First-principles data

Q: What does PBEsol+DMFT give for As2CsO7V (space group C2) ((010) plane strained biaxially by +3%)?
A: The maximum PM-phase persistent d-shell moment is 1.965 Bohr magnetons and the max. d-shell μ_inst is 2.152 Bohr magnetons.

Q: What does HSE06 give for BaPdZn3 (space group Pm-3m) (at 2 GPa)?
A: The theoretical electronic band gap is 0.00 eV.

Task: estimate the LDA result for V3Nb2 (space group R-3m).
Answer: density of states within about 0.2 eV of the Fermi energy 1.702 states/eV per atom

Q: What does r²SCAN-L give for Pt3PdSe8 (space group R-3m) (+1.8% shear strain between [11-20] and [0001])?
A: The density of states within about 0.4 eV of the Fermi energy is 0.150 states/eV per atom.

Q: What does HISS give for Co4CrGa3 (space group P4/mmm) (at 4 GPa)?
A: The theoretical electronic band gap is 0.00 eV.

Q: What does HSE06 give for AsB2Ga2N3 (space group P3m1) (at 2 GPa)?
A: The theoretical electronic band gap is 0.00 eV.

Q: What does HSE06 give for MoPtSe2Te2 (space group P-3m1) (remark: doubtful: it includes the strain energy of another functional's geometry)?
A: The ΔEf is -0.27 eV atom⁻¹.

Q: What does optPBE-vdW give for Pt7V (space group Fm-3m)?
A: The theoretical electronic band gap is 0.00 eV.

Task: estimate the r²SCAN+rVV10 result for Al4Co5Cu (space group P4/mmm).
Answer: density of states within about 0.2 eV of the Fermi energy 0.586 states/eV per atom, DOS spin polarization near EF -54.67 % and largest on-site spin moment 1.111 Bohr magnetons

Q: What does AM05 give for F5In2Pd (space group P4/mmm) ((001) plane strained biaxially by -1%)?
A: The density of states within about 0.2 eV of the Fermi energy is 0.073 states/eV per atom.

Q: What does r2SCAN give for AlLaSe3 (space group R-3c) (remark: doubtful: the cell is unstable against strain in DFT)?
A: The C11 is 68.53 GPa, the C12 is 112.9 GPa, the C13 is 46.46 GPa, the C33 is 97.89 GPa and the C44 is -6.48 GPa.

Task: estimate the r2SCAN result for LaO2ScSe (space group Cmcm) (+3.6% [100] uniaxial strain).
Answer: E_strained − E_unstrained 9.719 meV atom⁻¹ and applied uniaxial stress (σ > 0 for tension) 4.950 GPa

Task: estimate the HSE06+D3(BJ) result for Pd3S8Ta2 (space group P-3m1).
Answer: V/N 22.8 Å³/atom

Q: What does r2SCAN give for CoGeZr (space group Pnma) ((001) plane strained biaxially by -0.5%)?
A: The V/N is 15.3 Å³/atom.

Task: estimate the PET-OMat-S (machine-learned potential) result for Al10MoW (space group P312).
Answer: V/N 15.4 Å³/atom

Q: What does PBEsol+DMFT give for Fe2Mn5Ni7 (space group P4/mmm)?
A: The maximum PM-phase persistent d-shell moment is 3.556 Bohr magnetons and the max. d-shell μ_inst is 3.705 Bohr magnetons.